At the r²SCAN level, a (101̄0)-oriented rhombohedral Mg₅Au surface (space group R32, No. 155) (9.3 Å film) (remark: doubtful) shows a density of states within about 0.2 eV of the Fermi energy of 0.374 states/eV per atom.

At the PBE level, orthorhombic Nb₂AsP (space group Imm2, No. 44) (remark: doubtful) shows a density of states within about 0.2 eV of the Fermi energy of 0.195 states/eV per atom.